DFT results

| Compound | Space group | System | Functional | Remark | Result |
|---|---|---|---|---|---|
| wurtzite AlN | P63mc | Ca on Al's site next to Zn on Al's site, in its lowest form at each charge | r²SCAN | the spin is unsure; one charge would lose its carrier to a band; not checked against measurements | (+/0) donor level above the valence band -0.01 eV; pressure coefficient of the (+1/0) charge transition level with respect to the valence band edge -2 meV/GPa; pressure dependence of the (+1/0) level depth below E$_C$, d(E$_C$ − E$_T$)/dP 44 meV/GPa |
| V(001)/P4mm-PbZr$_{0.5}$Ti$_{0.5}$O$_3$(001)/V(001) junction in short circuit | - | 16 cation planes thick, ending in (Zr,Ti)O2 below and PbO above, ordered alloy, bcc V strained to fit the film, single domain, at the bottom electrode | RPBE on r2SCAN+rVV10 geometries | the same calculation in r2SCAN+rVV10 missed its lab check; the electrode is strained by up to 5.3%; a band edge is near the Fermi level in r2SCAN+rVV10, so carriers may spill into the film; an interface reacted; carriers spilled into the film in r2SCAN+rVV10, so barriers and fields reflect a pinned band edge, not the interface; includes any change in the interface's bonding | change in the interfacial barrier E$_C$ − E$_F$ on ferroelectric switching (P away from minus toward the electrode) 0.41 eV |
| ordered Hf$_{0.5}$Zr$_{0.5}$O$_2$ | No. 7 | $\mathrm{Al_{Zr}}$–$\mathrm{N_{O}}$ pair, polar orthorhombic phase, Hf and Zr in alternate (001) planes, charge +1, spin 1/2, on the O site with 1 Hf and 2 Zr at a mean 2.11 Å, about C1 symmetry, nucleus: Zr with 7 O at 2.09 to 2.31 Å, 3.13 Å from the atom with the most spin | DD-PBE0 on HSE06 geometries | the isotropic part is numerically unsure by about 3 MHz; the isotropic part lacks core polarization | isotropic hyperfine parameter a for zirconium-91 -16.4 MHz |
| amorphous In-Ga oxide (In:Ga = 1:1) | - | O atom (bonded to 3 In and 1 Ga; 3.42 Å from the defect) at an O vacancy (charge +2; the missing O was bonded to 3 Ga; nearest metals Ga at 2.0 Å, Ga at 2.2 Å, Ga at 2.3 Å, Ga at 3.2 Å and In at 3.5 Å) | HSE06 on r2SCAN geometries | such values missed their lab check; a learned potential made the glass | ¹⁷O quadrupolar coupling constant C_Q -1.95 MHz |
| intermediate of the gas-phase ligand exchange MoOCl3 + Al(N(CH3)2)3 → MoO(N(CH3)2)Cl2 + Al(N(CH3)2)2Cl | - | 2S+1 = 2, both reacting bonds (old and new) present | ωB97M-V//ωB97X-D3(BJ) | not checked against measurements | enthalpy change from the free reactants at 298 K -197.9 kJ mol⁻¹ |
| amorphous InGaZnO4 with 6.9 OH per nm² | - | C atom (in C8H20N2OTa; bonded to 3 H and C; one of 5 alike) of the adsorbed product of the step O-Ta(NtBu)(NEt2)2* + H2O → O-Ta(NtBu)(NEt2)(OH)* + HNEt2 (earlier: Ta(NtBu)(NEt2)3 binds at O-H and loses NEt2 as HNEt2), coverage 0.86 per nm² | PBEsol ΔSCF on r2SCAN+rVV10 geometries | its lab check passed, but had no case like this; one small patch, and a learned potential made the glass; the surface is metastable, as it has a lower form; the product may have lower forms | C 1s binding energy (referenced to the vacuum level of the adsorbate-free surface, calibrated to one measured line) 289.06 eV |
| tetragonal tungsten silicide | No. 139 | zirconium diffusion by exchange with a vacancy, W-site substitutional–vacancy pair, vacancy also on the W site | r²SCAN | not checked against measurements; may not be converged with the cell's size | solute–vacancy binding enthalpy at 0 K (positive when the pair is bound) 0.10 eV |
| bare m-HfO$_2$($\bar{1}$11) surface | - | one impact of a neutral 50 eV Xe atom, 0° off-normal, 0 K slab, initial line of flight 0.80 Å from O (z = 1.2 Å) and 1.59 Å from Hf (z = 1.2 Å), depth z positive into the slab from the outermost host atom | r2SCAN molecular dynamics | one trajectory, not a mean | distance from the projectile to the nearest atom at 1.3 fs 4.05 angstrom; distance from the projectile to the nearest atom at 8.9 fs 3.54 angstrom; distance from the projectile to the nearest atom at 16.5 fs 3.07 angstrom; distance from the projectile to the nearest atom at 24.1 fs 2.69 angstrom; distance from the projectile to the nearest atom at 31.8 fs 2.16 angstrom; distance from the projectile to the nearest atom at 40.4 fs 1.94 angstrom |
| bare Ru(0001) | - | band of the skeletal bend at N bonded to two C and two Ru (mixed with the antisymmetric Ru-N stretch of N bonded to two C and two Ru; skeletal bend at Ru bonded to N and 9 Ru; the 2nd highest in wavenumber of 3 such; one mode per cell) at the reacting site before the step NMe2* + H* → HNMe2 (earlier: HNMe2 dissociates at a bond to H), 1.0 nm² cell | r2SCAN+rVV10 | not checked against measurements | surface-normal component of the infrared intensity per cell 0.0 km/mol |
| reaction Ni(Me-amd)2* → Ni(CH3NC(CH3)NCH2)(Me-amd)* + H* on Al/Ni-terminated NiAl(110) precovered with 21.9 Ni per nm² | - | 1.64 nm² cell, Me-amd: N,N'-dimethylacetamidinate | optB88-vdW//rev-vdW-DF2 | the same calculation in rev-vdW-DF2 missed its lab check on clean surfaces' barriers; the program warned about an electronic state; the clean surface was searched harder than the layer; it binds differently on the clean surface | coverage-induced shift of the transition-state energy from its clean-surface value, both relative to the gas phase -1.07 eV |
| interstitial C near the interface of Al2O3 on 4H-SiC(0001) | - | 1.7 Å into the 4H-SiC from interface 2, the C face, (000-1), of 4H-SiC against Al2O3, bonded to 2 C at charge +2, bonded to 2 C + 1 Si at charge -2 | HSE | one site in one model; the defect moves or rebonds away from this site; this method missed its lab check | C$\bar{1}$3 isotropic hyperfine constant (A$_{iso}$) on the maximum-spin atom, charge state -1 80.2 MHz |
| α-cristobalite SiO$_2$(101) surface with 4.9 single silanol groups/nm² | - | reaction O-ZnMe* + NH3 → O-Zn(NH2)* + CH4 (co-reactant's ligand exchange; following O-H* + ZnMe2 → O-ZnMe* + CH4; the grafted Zn is bonded to one O of the surface), calculated in a cell of 1.63 square nanometers | transition-state theory on rev-vdW-DF2//r2SCAN+rVV10 | r2SCAN+rVV10 missed its lab check on barriers | log10 of the reaction rate per free site (s⁻¹) from the gas phase at 1 Torr and 100 °C -0.4; log10 of the reaction rate per free site (s⁻¹) from the gas phase at 1 Torr and 200 °C 0.0; log10 of the reaction rate per free site (s⁻¹) from the gas phase at 1 Torr and 300 °C 0.3; log10 of the reaction rate per free site (s⁻¹) from the gas phase at 1 Torr and 400 °C 0.5; log10 k for the surface reaction of the adsorbed reactant (k in s⁻¹, 100 °C) 0.0; log10 k for the surface reaction of the adsorbed reactant (k in s⁻¹, 200 °C) 2.5 |